When AlSH in P1 is calculated with r2SCAN+D3(BJ), the formation energy is -0.7 eV/atom.
When Ti$_{8}$Cd in I4/mmm is calculated with DFT (r2SCAN), the formation energy is 0.0 eV/atom.
When Sn$_{3}$Se$_{2}$Te in Cmc2$_{1}$ is calculated with r2SCAN+rVV10, the formation energy is -0.3 eV/atom.
When Ti$_{2}$V$_{3}$Rh in R$\bar{3}$m is calculated with OFR2, the formation energy is -0.3 eV/atom.